Calculations on TiSnS2Se2 (P3m1, no. 156) (under 8 GPa pressure) with DFT-HSE06 yield a computed band gap of 0.25 eV.
Calculations on ferroelectric lithium tantalate (uniaxial strain ε = -1.5% along [0001]) with DFT-r2SCAN yield a computed band gap of 4.39 eV. In experiments on unstrained LiTaO3 (R3c), the band gap is 4.7 eV.
With DFT (LDA), we obtain for GaNaGeO4 (I-4, no. 82) a computed band gap of 3.26 eV.
With DFT-HSE06, we obtain for Al2Ga2PSb3 (Cm, no. 8) a computed band gap of 1.07 eV.